Computed values

SiH2Cl2 adsorbed on bare GaP(110), coverage 0.80 per nm², intact by r2SCAN+rVV10 (remark: at best metastable, as a reacted form is lower in r2SCAN+rVV10) → shortest bond from adsorbate Cl to surface Ga 2.93 Å, largest change in Si-Cl bond length on adsorption 0.019 Å, largest change in Si-H bond length on adsorption -0.005 Å